Computed values

Compound & Method & Remark & ΔE vs. P4̄m2 order [meV per atom] \\
\hline
CuPt-ordered InGaSb₂ & HSE06 hybrid DFT & doubtful: it includes the strain energy of another functional's geometry & 6.790 \\